DFT (r2SCAN) predicts that CeNa<sub>4</sub>S<sub>8</sub>Y<sub>3</sub> (R-3m, No. 166) has a per-atom electron population of the occupied Ce(5d) states of 1.8, a per-atom electron population of the occupied Ce(4f) states of 1.2, a centroid of the occupied Ce 4f PDOS (E<sub>VBM</sub> = 0) of -0.32 eV, a per-atom electron population of the occupied Y(4d) states of 1.7, a per-atom electron population of the occupied S(3p) states of 4.9 and a centroid of the occupied S 3p PDOS (E<sub>VBM</sub> = 0) of -3.43 eV.